## SrCl2 [Pnnm], (010) facet, film thickness 16.6 Å
GGA-PBE results
ionization energy: 7.54 eV

## Ir, neutral interstitial nitrogen atom, 27-atom cell, chemical potentials of the pure elements
LDA results
remark: doubtful: it includes the strain energy of another functional's geometry
defect formation energy: 3.02 eV

## Ga2NP [P3m1], neutral N vacancy (site 1 of 3), 36-atom cell
revPBE+D3(BJ) results
theoretical occupied-unoccupied gap: 0.000 eV

## Sn3H, sheet
RPBE results
density of states within about 0.2 eV of the Fermi energy: 0.026 states/eV per atom

## SnSi5C6 [P3m1]
RPBE+D3 results
theoretical maximum gap around the Fermi energy: 0.946 eV
theoretical occupied-unoccupied gap: 0.946 eV

## GeSi3C3Sn [P3m1], nitrogen incorporated on the carbon sublattice (next to 3 Si and 1 Sn), doped with 8.33% nitrogen
r²SCAN results
density of states within about 0.4 eV of the Fermi energy: 0.136 states/eV per atom

## KCl, (001) facet, film thickness 18.7 Å
GGA-PBEsol results
specific surface energy: 0.13 J m⁻²
observed: surface energy 0.11 J/m² ((001) face, extrapolated to 0 K, cleavage or contact angle)

## VSbO5 [Pm]
LDA results
lattice constant a: 3.774 Å
unit-cell edge length b: 3.664 Å
cell length c: 6.549 Å
crystallographic density Dx: 4.840 g/cc
nearest-neighbor distance averaged over all atoms: 1.830 Å
mean interatomic distance between vanadium and its 6 nearest neighbouring atoms: 1.896 Å

## Hg3ZnSe2Te2 [Cm], (010) facet, film thickness 8.7 Å
WC results
ionization energy: 5.13 eV

## Ti2InC MAX phase
GGA-PBE results
density of states within about 0.2 eV of the Fermi energy: 0.317 states/eV per atom

## FeSi-type PtAl, (001) facet, film thickness 4.9 Å
WC results
remark: doubtful: it includes the strain energy of another functional's geometry
specific surface energy: 1.69 J m⁻²

## BaScO2I [C2/c], Te substituting for I, 1 in 6
PW91 results
theoretical maximum gap around the Fermi energy: 2.252 eV
theoretical occupied-unoccupied gap: 0.000 eV

## Ni, (001) facet, film thickness 6.9 Å
GGA-PBE results
magnetic moment: 0.67 Bohr magnetons per atom

## Sb2S3 [R-3m], sheet, 2 layers thick
optB88-vdW results
electron affinity: 5.32 eV

## VSnO4 [Cmmm], (100) facet, film thickness 13.0 Å
vdW-DF-C09 results
ionization energy: 6.62 eV

## VSn4S10 [C2/m], sheet, number of layers: 1
PBE+D3(BJ) results
cleaving energy: 0.35 J m⁻²